Computed values

| Compound | Space group | Case | Method | Closest O-W contact [Å] |
|---|---|---|---|---|
| W | Im-3m | Al-O pair (Al on W's site and interstitial O), 108-site supercell, 1.76 Å apart, sharing no host neighbours, O beside 5 W | r2SCAN | 2.00 |